{"compound": "Ta4W3", "space_group": "Cm", "system": "(010) surface, 8.0 Å film", "method": "GGA-PBEsol", "work function [eV]": 4.10}
{"compound": "BiCu2LaO2Te2", "space_group": "No. 99", "system": "neutral point defect Te_{Cu}, 32-atom host supercell", "method": "GGA-PBEsol", "density of states within about 0.4 eV of the Fermi level [states/eV per atom]": 0.064}